DFT results

HSE06//r2SCAN+rVV10 run on F-substituted a-HfO2, 3.3 of the initial 6.7 OH per nm² exchanged for F, surface area of 1.20 nm² per cell (remark: a rebuilt layer, which a real surface needn't reach; one patch of a glass that a learned potential made) finished: shift of the vacuum level from the unmodified surface (against the potential deep in the slab) = 1.21 eV
HSE06//r2SCAN+rVV10 run on Si(100)-(2×1) with one OH and one H on each dimer, all OH on the same side of the dimer row, after replacing 1.7 OH per nm² by Cl, surface area of 1.18 nm² per cell (remark: r2SCAN+rVV10 missed its lab check on level shifts) finished: shift of the vacuum level from the unmodified surface (against the potential deep in the slab) = 0.62 eV